Simulation summary

crystal	symmetry	case	functional	remark	stretching force constant between W and As (the 4 nearest As) [eV/Å²]
zinc-blende InAs	F-43m	W on In's site, charge +1, 2 unpaired electrons	PBEsol	the host's gap nearly or wholly closes in this functional	9.1